Calculated properties

compound	space group	case	method	work function [eV]
Hf3Cd4B4	P-3m1	(0001) surface	r2SCAN	4.3
Cs3C14	C2/m	(001) surface	r2SCAN	2.3